DFT results

One Cl2 molecule in non-crystalline silicon oxycarbide containing 9 atom % C but no H (simulation cell Si$_{42}$C$_{10}$O$_{64}$) (single-cell bottleneck in a ring containing 7 silicon and 7 oxygen atoms, center-to-nearest-atom distance 2.24 Å in the pristine glass, closest approach 2.63 Å between Cl and O) was studied in rev-vdW-DF2 on r2SCAN+rVV10 geometries (remark: not checked against measurements; the glass is a bond-switching model; for the intact gas, which may also react with the glass), where its E$_a$ for permeation (highest transition state on the easiest route through the glass vs. the free gas) equals 1.88 eV and its overall diffusion barrier along the optimal minimum-energy path (MEP) through the glass, referenced to the lowest-energy site equals 2.50 eV.

One CO2 molecule in Si$_4$O$_5$N$_2$ with an amorphous structure (one simulation cell's bottleneck, Si7N3O4 ring, centered 2.2 Å from the closest atom of the pristine glass, closest contact O···O = 2.42 Å) was studied in r2SCAN on r2SCAN+rVV10 geometries (remark: not checked against measurements; a learned potential made the glass; for the intact gas, which may also react with the glass), where its E$_a$ for permeation (highest transition state on the easiest route through the glass vs. the free gas) equals 2.94 eV and its overall diffusion barrier along the optimal minimum-energy path (MEP) through the glass, referenced to the lowest-energy site equals 3.02 eV.

Within PBE0-D3(BJ) on r2SCAN+rVV10 geometries, one NH3 molecule in amorphous organosilica (SiCOH) with a quarter of its siloxane linkages replaced by Si-CH$_2$-Si (represented by Si$_{32}$C$_{16}$O$_{48}$H$_{32}$) (at one supercell's bottleneck, with a closest H–O contact of 2.08 Å and its centre 1.67 Å from the nearest atom of the empty host) (remark: not checked against measurements; the glass is a bond-switching model) is found to have an E$_a$ for permeation (highest transition state on the easiest route through the glass vs. the free gas) of 0.05 eV and an overall diffusion barrier along the optimal minimum-energy path (MEP) through the glass, referenced to the lowest-energy site of 0.48 eV.

One HCl molecule in amorphous hydrogenated carbon (a-C:H) containing 36 at.% hydrogen (C$_{96}$H$_{54}$ model) (site: one cell's bottleneck, ring: 25 C, center to nearest atom of undisturbed glass: 1.47 Å, shortest contact: H–H 1.94 Å) was studied in r2SCAN+rVV10 (remark: not checked against measurements; the glass is a bond-switching model; for the intact gas, which may also react with the glass), where its E$_a$ for permeation (highest transition state on the easiest route through the glass vs. the free gas) equals 2.20 eV, its overall diffusion barrier along the optimal minimum-energy path (MEP) through the glass, referenced to the lowest-energy site equals 2.05 eV and its permeation-barrier zero-point correction ΔE$_{ZPE}$ equals 0.08 eV.

One H2O molecule in Ta$_2$O$_5$ with an amorphous structure (single-cell bottleneck in a ring containing 6 tantalum and 6 oxygen atoms, center-to-nearest-atom distance 2.34 Å in the pristine glass, closest approach 1.69 Å between H and O) was studied in PBE0-D3(BJ) on r2SCAN+rVV10 geometries (remark: not checked against measurements; a learned potential made the glass; for the intact gas, which may also react with the glass), where its E$_a$ for permeation (highest transition state on the easiest route through the glass vs. the free gas) equals -0.02 eV and its overall diffusion barrier along the optimal minimum-energy path (MEP) through the glass, referenced to the lowest-energy site equals 1.25 eV.

Within r2SCAN on r2SCAN+rVV10 geometries, one He atom in amorphous Si$_{46}$N$_{32}$C$_{26}$H$_{28}$ (SiCN:H, [H] = 21 at.%) (at the bottleneck window of one cell, a ring made up of 9 Si, 5 C and 4 N, centered 1.21 Å from the nearest atom of the guest-free glass, shortest contact r(He···H) = 1.74 Å) (remark: not checked against measurements; the glass is a bond-switching model; bonds of the glass change) is found to have an E$_a$ for permeation (highest transition state on the easiest route through the glass vs. the free gas) of 1.18 eV and an overall diffusion barrier along the optimal minimum-energy path (MEP) through the glass, referenced to the lowest-energy site of 1.14 eV.

Within PBE0-D3(BJ) on r2SCAN+rVV10 geometries, one CO2 molecule in porous carbon-doped oxide (SiCOH) with a methyl-to-silicon ratio of 2:3 (Si$_{27}$C$_{18}$O$_{45}$H$_{54}$ supercell) (at one supercell's bottleneck, with a closest O–H contact of 2.63 Å and its centre 2.25 Å from the nearest atom of the empty host) (remark: not checked against measurements; the glass is a bond-switching model; the gas only turns or shifts at the saddle; the top is approximate, as no saddle converged) is found to have an E$_a$ for permeation (highest transition state on the easiest route through the glass vs. the free gas) of -0.19 eV and an overall diffusion barrier along the optimal minimum-energy path (MEP) through the glass, referenced to the lowest-energy site of 0.21 eV.

One Ne atom in Si$_{30}$C$_{10}$O$_{55}$H$_{30}$ supercell representing OSG (SiCOH) with 1 terminal methyl per 3 Si (at one supercell's bottleneck, with a closest Ne–H contact of 2.25 Å and its centre 2.1 Å from the nearest atom of the empty host) was studied in PBE0-D3(BJ) on r2SCAN+rVV10 geometries (remark: not checked against measurements; the glass is a bond-switching model), where its E$_a$ for permeation (highest transition state on the easiest route through the glass vs. the free gas) equals 0.23 eV and its overall diffusion barrier along the optimal minimum-energy path (MEP) through the glass, referenced to the lowest-energy site equals 0.31 eV.

One NO molecule in amorphous SiOCN with 11 at.% H (Si$_{40}$O$_{40}$N$_{18}$C$_{10}$H$_{14}$ model) (migration bottleneck of one amorphous cell, 7 Si, 2 N and 5 O in the ring, nearest atom of the unperturbed glass 1.8 Å from the centre, shortest contact N···O = 2.40 Å) was studied in r2SCAN on r2SCAN+rVV10 geometries (remark: not checked against measurements; the glass is a bond-switching model; the search can miss sites where the gas takes an electron or reacts), where its E$_a$ for permeation (highest transition state on the easiest route through the glass vs. the free gas) equals 1.85 eV and its overall diffusion barrier along the optimal minimum-energy path (MEP) through the glass, referenced to the lowest-energy site equals 2.00 eV.

One Ar atom in bond-switch-generated a-SiO$_2$ of normal density was studied in rev-vdW-DF2 on r2SCAN+rVV10 geometries (remark: the same calculation in r2SCAN+rVV10 missed its lab check on average over such films; the glass is a bond-switching model), where its energy barrier for permeation from the gas phase to the highest saddle point on the most favourable path through the glass, median across 5 simulation cells equals 1.04 eV and its median migration energy E$_m$ of 5 model cells (deepest site to the peak of the lowest-barrier path across the glass) equals 1.15 eV.

One N2 molecule in Al$_2$SiO$_5$ with an amorphous structure (one amorphous cell, at its Al3Si3O6 ring bottleneck, nearest atom 1.59 Å from the center in the gas-free matrix, minimum penetrant–matrix distance N–O 2.37 Å) was studied in r2SCAN+rVV10 (remark: not checked against measurements; a learned potential made the glass; bonds of the glass change), where its E$_a$ for permeation (highest transition state on the easiest route through the glass vs. the free gas) equals 2.47 eV, its overall diffusion barrier along the optimal minimum-energy path (MEP) through the glass, referenced to the lowest-energy site equals 2.85 eV and its permeation-barrier zero-point correction ΔE$_{ZPE}$ equals 0.07 eV.

Within r2SCAN+rVV10, one Kr atom in HfO$_2$ with an amorphous structure (remark: not checked against measurements; a learned potential made the glass; in some cells the gas only turns or shifts at the saddle, or the barrier is only a lower bound for its path, or a lower path may be missing, or one of the path's saddles is unconfirmed, so the barrier may be too low) is found to have an energy barrier for permeation from the gas phase to the highest saddle point on the most favourable path through the glass, median across 5 simulation cells of 6.42 eV, a ZPE-corrected permeation barrier (highest point on the lowest-barrier path through the glass, relative to the free gas, median of 5 cells) of 6.45 eV, a median migration energy E$_m$ of 5 model cells (deepest site to the peak of the lowest-barrier path across the glass) of 4.09 eV and a median ZPE-corrected diffusion barrier over 5 cells, from the most stable site to the highest point of the easiest path through the amorphous network of 4.09 eV.